DFT results

| compound | system | functional | E_HOMO − E_vac of the slab (after the step, any gaseous product desorbed) [eV] | slab LUMO energy vs. vacuum after reaction, with any gas-phase product removed [eV] | post-reaction outward dipole of the simulation cell minus that of the pre-reaction surface (any gas-phase product excluded) [e Å] |
|---|---|---|---|---|---|
| α-quartz SiO2(10-10) with 7.6 vicinal silanols per nm² | etch step (*O)SiF3 + H2O(g) → *OH + SiF3(OH)(g) (H2O breaking the last Si-O back bond; once the site has reacted with 2 HF), 1.31 nm² surface cell | r2SCAN+rVV10 | -8.55 | -2.23 | -0.04 |